Simulation summary

We ran r2SCAN meta-GGA on a (010)-oriented SrZrO3 surface [C2/c, No. 15] (10.0 Å thick layer) and found that its surface formation energy is 1.23 J/m².
We ran PET-MAD-S 1.6 (machine-learned potential) on a (110)-oriented RuPt3 surface [P4/mmm, No. 123] (3.9 Å thick layer) and found that its surface formation energy is 2.23 J/m².
We ran HSE06 hybrid DFT on a Cl_F center in BaCuSeF [P4/nmm, No. 129] (site fraction 1/8) and found that its calculated max. energy gap near E_F is 2.486 eV and its calculated gap between the highest occupied and lowest unoccupied levels is 2.486 eV. In the lab, BaCuSeF (P4/nmm) shows a band gap of 3.0 eV (298 K, bulk, undoped).
When a neutral Ge-on-Te antisite (site 2 of 2) in Sc8Ge3BiTe4 [R-3m] (32-atom cell, from the pure elements) is calculated with r²SCAN+SOC (remark: doubtful: it includes the strain energy of another functional's geometry), the formation enthalpy is 1.92 eV.
We ran r2SCAN meta-GGA on a Pb_B center in CuBO2 [I-42d, No. 122] (site fraction 1/10) and found that its calculated max. energy gap near E_F is 1.903 eV and its calculated gap between the highest occupied and lowest unoccupied levels is 0.000 eV.
We ran HISS on a (010)-oriented double perovskite La2NiRuO6 surface (8.5 Å thick layer) and found that its net spin moment is 0.40 μ_B/atom.
When a (110)-oriented Pd3CuIn2 surface [P4/mmm, No. 123] (4.6 Å thick layer) is calculated with r²SCAN+SOC (remark: doubtful: it includes the strain energy of another functional's geometry), the surface formation energy is 0.98 J/m².
We ran HSE06+D3 on ordered In0.75Ga0.25Se [Cm, No. 8] and found that its volume per atom is 28.7 Å^3/atom.
We ran r2SCAN meta-GGA on WRu2Al [Fm-3m, No. 225] and found that its cell length a is 6.095 angstrom, its ρ is 12.11 g cm⁻³, its average nearest-neighbor distance ⟨d_NN⟩ is 2.639 angstrom and its smallest interatomic separation is 2.639 angstrom.
We ran r2SCAN meta-GGA on LaCuGa3 [Fmm2] and found that its cell length a is 6.047 angstrom, its b-axis length is 6.054 angstrom, its c-axis lattice parameter is 10.41 angstrom, its ρ is 7.173 g cm⁻³, its average nearest-neighbor distance ⟨d_NN⟩ is 2.583 angstrom and its average distance from Ga to its 4 nearest neighbors is 2.575 angstrom.
We ran HSE06 hybrid DFT on Ca2AlGaAs2O2 [Cm] and found that its volume per atom is 18.8 Å^3/atom.
We ran r²SCAN+SOC on Sc4Ga3Ge [Pmm2] and found that its mean density of states in a window of roughly ±0.4 eV centred on E_F is 0.660 states/eV per atom.
When a (100)-oriented Mg4Sn3 surface [Immm, No. 71] (4.9 Å thick layer) is calculated with HSEsol (remark: doubtful: it includes the strain energy of another functional's geometry), the surface formation energy is 0.71 J/m².
We ran HSE06 hybrid DFT on a Ga_Al^{0} center (site 3 of 4) in ordered Ga0.125Al0.875N [Fmm2, No. 42] (64-atom supercell, referenced to the pure elements) and found that its formation enthalpy is 2.35 eV.
We ran HSE06 hybrid DFT on a (010)-oriented FrSeO2F surface [P21/m, No. 11] (16.5 Å thick layer) and found that its calculated lowest direct band-gap energy E_dir is 5.125 eV.
We ran DD-r²SCANH on SrPbSn2O6 [Imm2] and found that its calculated max. energy gap near E_F is 3.495 eV and its calculated gap between the highest occupied and lowest unoccupied levels is 3.495 eV.
When a Fe_Pt center in SnPtO4 [I41md, No. 109] (Fe doping level: 12.5%) is calculated with r2SCAN meta-GGA, the cell length a is 6.572 angstrom, the c-axis lattice parameter is 6.379 angstrom, the mean dopant–neighbour distance over the 6 closest atoms is 2.024 angstrom and the change in average atomic volume is -0.077 %.
We ran r2SCAN meta-GGA on Ti2Te3 [C2/m, No. 12] and found that its cell length a is 14.46 angstrom, its b-axis length is 3.954 angstrom, its c-axis lattice parameter is 10.47 angstrom, its ρ is 6.243 g cm⁻³, its average nearest-neighbor distance ⟨d_NN⟩ is 2.749 angstrom and its ∠(a, c) of the conventional cell is 121.7 °.
We ran HSE06 hybrid DFT on Ga substituting for Zn (site 3 of 3) in CdZn5Te6 [P-4m2] (1 in 10) and found that its calculated max. energy gap near E_F is 1.341 eV and its calculated gap between the highest occupied and lowest unoccupied levels is 0.000 eV.
We ran TM on MgLaAg2 [P63/mmc] and found that its mean density of states in a window of roughly ±0.2 eV centred on E_F is 0.876 states/eV per atom.
We ran r2SCAN meta-GGA on a Se_Sn^{0} center in a sheet of TaSn2Se6 (27-atom supercell, referenced to the pure elements) and found that its formation enthalpy is 2.01 eV.
When a (001)-oriented Ni8Sb surface [I4/mmm, No. 139] (5.4 Å thick layer) is calculated with PET-OMat-S (machine-learned potential), the surface formation energy is 1.97 J/m².
We ran DFT (PBEsol) on ordered LaSi0.875Ge0.125 [Cm, No. 8] and found that its E_form is -0.78 eV/atom.
We ran r2SCAN meta-GGA on a Co_Cu center in stannite-type Cu2ZnGeTe4 (site fraction 1/8) (remark: doubtful: the moment doesn't fit the electron count, so bands are partly filled on this k-mesh) and found that its net spin magnetic moment per cell is 2.371 μB and its maximum local spin moment is 2.155 μB.
When a B_Si center in Mg2SiO4 [Cmc21, No. 36] (site fraction 1/6) is calculated with DD-RSH-CAM, the calculated gap between the highest occupied and lowest unoccupied levels is 5.821 eV, the net spin magnetic moment per cell is 1 μB and the maximum local spin moment is 0.684 μB.
We ran r2SCAN meta-GGA on a Re_Si center in Mn5Si3-type Nb5Si3 (site fraction 1/12) and found that its mean density of states in a window of roughly ±0.4 eV centred on E_F is 0.659 states/eV per atom.
We ran DFT (PBEsol) on a C_N center in In5AlNP5 [P1, No. 1] (site fraction 1/4) and found that its substitution energy is 2.21 eV.
When a neutral Ru vacancy in Nb2RuIr9 [P4/mmm] (48-atom cell, from the pure elements) is calculated with DFT (PBEsol) (remark: doubtful), the formation enthalpy is 1.36 eV.
When a Pb_Sb center in BaSbAs2 [C2/m, No. 12] (site fraction 1/8) is calculated with HSE06 hybrid DFT, the mean density of states in a window of roughly ±0.4 eV centred on E_F is 0.126 states/eV per atom.
We ran DFT (PBEsol) on a Vac_Na^{0} center (9-fold site) in hexagonal Na3P [P63/mmc, No. 194] (P-rich case, periodic cell with 24 atoms) and found that its formation enthalpy is 0.97 eV.
We ran r²SCAN+rVV10 on TaWSe3Te [Imm2, No. 44] and found that its cell length a is 3.433 angstrom, its b-axis length is 26.83 angstrom and its c-axis lattice parameter is 5.940 angstrom.
When Ag substituting for Cu in Ca3Ni4Cu4 [I-42m] (1 in 12) is calculated with OFR2, the mean density of states in a window of roughly ±0.4 eV centred on E_F is 0.715 states/eV per atom.